DFT results

formula  case  theory  remark  lowest-energy charge state with the Fermi level at the valence-band maximum of orthorhombic Hf0.5Zr0.5O2 [e]  stable charge q for EF at the CBM of orthorhombic Hf0.5Zr0.5O2 [e]
V_O near the interface of orthorhombic Hf0.5Zr0.5O2 with its (100) face on amorphous SiO2  site 5.9 Å inside orthorhombic Hf0.5Zr0.5O2, counted from interface 1, coordinated to 1 Hf and 2 Zr  TASK  one site in one model; shallow levels aren't counted  2  -2